DFT results

compound  symmetry  method  energy separation between the two highest valence bands [eV]
GeNb2O6  R3, rhombohedral  r²SCAN  0.36
YAgZnF6  P-31c, trigonal  r²SCAN  0.00
InGaSiF6  P3m1, trigonal  r²SCAN  0.27
Cs3Na3Bi2  P3m1, trigonal  r²SCAN+rVV10  0.00
LiTlAgCl3  P2_1/m, monoclinic  r²SCAN+rVV10  0.00
Ge2Sb2Se5  P-3m1, trigonal  r²SCAN+rVV10  0.60
AgSn2(PO4)3  R-3, rhombohedral  r²SCAN  0.00
Rb3Ca2H7  I4/mmm, tetragonal  r²SCAN  0.00